DFT results

* scheelite-type YAsO4: r²SCAN net magnetic moment 0.00 μB per atom
* trigonal As2 Te3 Y4 in P-3m1: HSE calculated least direct gap 1.14 eV